First-principles data

Q: What does scalar-relativistic LDA give for a neutral K atom interacting with a neutral Pb atom in vacuum (lowest potential curve found, separated-atom asymptote set to zero) (remark: not checked against measurements; lacks spin-orbit coupling, which matters here)?
A: The interatomic potential energy U(r) at r = 1 Å is 185.8 eV, the interatomic potential energy U(r) at r = 1.1 Å is 125.1 eV, the interatomic potential energy U(r) at r = 1.2 Å is 85.47 eV, the interatomic potential energy U(r) at r = 1.3 Å is 58.82 eV, the interatomic potential energy U(r) at r = 1.4 Å is 40.64 eV and the interatomic potential energy U(r) at r = 1.5 Å is 28.12 eV.

Task: estimate the scalar-relativistic LDA result for a neutral K atom interacting with a neutral Mo atom in vacuum (lowest potential curve found, separated-atom asymptote set to zero) (remark: not checked against measurements).
Answer: interatomic potential energy U(r) at r = 0.25 Å 8507.3 eV, interatomic potential energy U(r) at r = 0.3 Å 5623.2 eV, interatomic potential energy U(r) at r = 0.35 Å 3906.4 eV, interatomic potential energy U(r) at r = 0.4 Å 2704.5 eV, interatomic potential energy U(r) at r = 0.45 Å 1931.7 eV and interatomic potential energy U(r) at r = 0.5 Å 1423.9 eV

Task: estimate the scalar-relativistic MP2 result for an isolated pair of neutral Ti and Fe atoms (lowest electronic state found, relative to the separate atoms) (remark: not checked against measurements).
Answer: interatomic potential energy U(r) at r = 0.6 Å 527.8 eV, interatomic potential energy U(r) at r = 0.7 Å 275.3 eV, interatomic potential energy U(r) at r = 0.8 Å 149.4 eV and interatomic potential energy U(r) at r = 0.9 Å 82.22 eV

Q: What does scalar-relativistic LDA give for a neutral As atom interacting with a neutral Nb atom in vacuum (lowest potential curve found, separated-atom asymptote set to zero) (remark: not checked against measurements)?
A: The interatomic potential energy U(r) at r = 0.3 Å is 8549.8 eV, the interatomic potential energy U(r) at r = 0.35 Å is 5750.4 eV, the interatomic potential energy U(r) at r = 0.4 Å is 3975.5 eV, the interatomic potential energy U(r) at r = 0.45 Å is 2860.2 eV, the interatomic potential energy U(r) at r = 0.5 Å is 2112.2 eV and the interatomic potential energy U(r) at r = 0.6 Å is 1115.6 eV.

Task: estimate the scalar-relativistic MP2 result for a neutral He atom interacting with a neutral Hg atom in vacuum (lowest potential curve found, separated-atom asymptote set to zero) (remark: not checked against measurements).
Answer: interatomic potential energy U(r) at r = 0.8 Å 59.75 eV, interatomic potential energy U(r) at r = 0.9 Å 38.70 eV, interatomic potential energy U(r) at r = 1 Å 25.58 eV, interatomic potential energy U(r) at r = 1.1 Å 17.24 eV, interatomic potential energy U(r) at r = 1.2 Å 11.86 eV and interatomic potential energy U(r) at r = 1.3 Å 8.318 eV

Q: What does scalar-relativistic MP2 give for a neutral Li atom interacting with a neutral Sb atom in vacuum (lowest potential curve found, separated-atom asymptote set to zero) (remark: not checked against measurements)?
A: The interatomic potential energy U(r) at r = 0.1 Å is 10194.2 eV, the interatomic potential energy U(r) at r = 0.125 Å is 7035.1 eV, the interatomic potential energy U(r) at r = 0.15 Å is 5132.3 eV, the interatomic potential energy U(r) at r = 0.2 Å is 3058.6 eV, the interatomic potential energy U(r) at r = 0.25 Å is 1960.1 eV and the interatomic potential energy U(r) at r = 0.3 Å is 1300.5 eV.

Task: estimate the scalar-relativistic Hartree-Fock result for a neutral He atom interacting with a neutral Kr atom in vacuum (lowest potential curve found, separated-atom asymptote set to zero) (remark: the same calculation in r2SCAN missed its lab check on noble gases' repulsion below 80 eV).
Answer: interatomic potential energy U(r) at r = 1.3 Å 10.85 eV, interatomic potential energy U(r) at r = 1.4 Å 7.984 eV, interatomic potential energy U(r) at r = 1.5 Å 5.833 eV, interatomic potential energy U(r) at r = 1.6 Å 4.231 eV, interatomic potential energy U(r) at r = 1.8 Å 2.189 eV and interatomic potential energy U(r) at r = 2 Å 1.112 eV

Task: estimate the scalar-relativistic r2SCAN result for a neutral Xe atom interacting with a neutral Ba atom in vacuum (lowest potential curve found, separated-atom asymptote set to zero) (remark: not checked against measurements).
Answer: interatomic potential energy U(r) at r = 2.4 Å 4.317 eV, interatomic potential energy U(r) at r = 2.6 Å 2.293 eV, interatomic potential energy U(r) at r = 2.8 Å 1.223 eV, interatomic potential energy U(r) at r = 3 Å 0.670 eV, interatomic potential energy U(r) at r = 3.25 Å 0.343 eV and interatomic potential energy U(r) at r = 3.5 Å 0.201 eV